Calculated properties

PBEsol on r2SCAN geometries predicts that Rh on Ta's site in amorphous Cu50Ta50 (mean over sites) (remark: not checked against measurements; a learned potential made the glass; only 2 sites gave a value; sites were chosen for an easy hop of the host's atom) has a binding energy of the solute–V_Ta pair at neighbouring sites (positive = bound) of -0.35 eV and a ΔE‡ for the hop into a neighboring Ta vacancy of 0.88 eV.